Simulation summary

rVV10 run on Sn3Ge2S5Se5 (space group Cm), sheet, 1 layer finished: cleavage energy Ecl = 0.38 J/m^2
SCAN0 run on Ba2CaAlGaP4 (space group Cm) finished: computed band gap = 1.85 eV
r2SCAN+D3(BJ) run on lanthanum osmium germanide (LaOsGe₃) (space group I4mm, No. 107), (100) surface plane, film thickness 13.2 Å finished: surface formation energy = 1.47 J/m^2
PBEsol run on Co₃Zn intermetallic (space group P4/mmm, No. 123), (110) surface plane, film thickness 5.3 Å finished: surface formation energy = 2.44 J/m^2
PBEsol run on zinc tungsten oxide (ZnWO₄), (001)-cut slab, film thickness ca. 8 Å, Miller indices {101} referred to the underlying tetragonal lattice finished: valence band maximum below the vacuum level = 7.11 eV
r²SCAN run on TiPd₆In intermetallic (space group P4/mmm, No. 123), Mn incorporated on the Ti sublattice (Mn_Ti), 1 in every 4 substituted finished: lattice parameter a = 3.952 angstrom, c = 7.883 angstrom, average bond length at the dopant site (12 nearest neighbors) = 2.774 angstrom, volumetric strain based on volume per atom = 0.147 %
r2SCANh run on SbTe (space group P-3m1) (remark: doubtful) finished: computed largest spacing between adjacent energy levels near the Fermi level = 0.224 eV, computed HOMO-LUMO energy gap ΔEHL = 0.224 eV
r²SCAN run on Cl₁₀K₄ORe₂ (space group Fmmm, No. 69), W incorporated on the Re sublattice (W_Re), 1 in every 4 substituted (remark: not the ground state; doubtful: the cells may be in different spin or electronic states, so their differences needn't come from the stated change) finished: highest spin moment of any atom = 1.232 μB
r2SCAN+SOC run on lead tin sulfide (PbSnS₂) (space group C2/m, No. 12), (010) surface plane, film thickness 16.4 Å (remark: doubtful: the cells may differ in a second way, such as a distortion that only some of them made, so their differences needn't come from the stated change) finished: valence band maximum below the vacuum level = 4.51 eV
PBEsol run on NiCu₂Zn₃ intermetallic (space group P3̄m1, No. 164), neutral Zn vacancy defect (Vac_Zn) (next to 5 Cu and 3 Ni), supercell of 36 atoms finished: density of states N(E) averaged over approximately EF ± 0.4 eV = 0.372 states/eV per atom
MACE-MPA-0 (machine-learned potential) run on RuCo₂Rh₆ intermetallic (space group Immm, No. 71) finished: Voigt–Reuss–Hill shear modulus = 136.6 GPa, Young's modulus (Voigt–Reuss–Hill average) = 349.0 GPa, maximum zone-centre vibrational frequency of the computational cell = 204.5 cm⁻¹, formation energy referenced to the I4/mmm phases of RuRh₈ and RuCo₈ = 48.33 meV atom⁻¹, ν_VRH = 0.277, isotropic aggregate VP = 6.256 km/s
PBEsol run on AuCu₂In₄ intermetallic, (100)-cut slab, thickness ≈ 11 Å, indices referred to the ordered cell, Ag substituted for the outermost In finished: mean nearest-neighbour distance = 2.617 angstrom, vertical distance between the top and bottom atoms = 9.525 angstrom, nearest-neighbor distance between a substituted site and the rest of the film = 2.577 angstrom
HSE06 run on CuHg2BS4 (space group I-4), Al substituting for Hg (site 1 of 2), 1 in 8 (remark: doubtful: it includes the strain energy of another functional's geometry) finished: substitution energy = -1.06 eV
HSE06 run on Au₁₂AgZn₃ intermetallic (space group P4/mmm, No. 123), neutral Zn on the Au site (Zn_Au) (site 5 of 5), supercell of 32 atoms finished: density of states N(E) averaged over approximately EF ± 0.4 eV = 0.240 states/eV per atom
PBEsol run on orthorhombic AgCNS (space group Pnnm, No. 58), Te incorporated on the Ag sublattice (Te_Ag), 1 in every 8 substituted finished: average distance from the dopant site to its nearest neighbor = 2.078 angstrom, volumetric strain based on volume per atom = 2.309 %
r²SCAN run on L12 AuCu3 (space group Pm-3m), Co substituting for Au, 1 in 8 finished: density of states N(E) averaged over approximately EF ± 0.4 eV = 0.285 states/eV per atom, spin polarisation of the electronic states near the Fermi level = -1.13 %, highest spin moment of any atom = 1.926 μB